Computed values

Calculations on RbNaCdSe2 [Cccm] with PBEsol yield an enthalpy of formation of -0.9 eV/atom. Calculations on RbKAg2Te2 [P-3m1] with r2SCAN+D4 (remark: doubtful: it includes the strain energy of another functional's geometry) yield an enthalpy of formation of -0.7 eV/atom. With SCAN, we obtain for BeHg2PbS4 [P-42m] an enthalpy of formation of -0.4 eV/atom. Calculations on SrRuIrSi2 [I-4m2] with r2SCAN yield an enthalpy of formation of -0.9 eV/atom. Calculations on GdCr2Si2 [I4/mmm] with PBEsol yield an enthalpy of formation of -0.4 eV/atom. With PBEsol, we obtain for BaY2Ag3 [P4/mmm] an enthalpy of formation of -0.3 eV/atom. With r2SCAN, we obtain for NaAg3ZrSe4 [P-43m] an enthalpy of formation of -0.8 eV/atom. With SevenNet-0 (machine-learned potential), we obtain for IrPtNi3Al5 [P4mm] an enthalpy of formation of -0.8 eV/atom.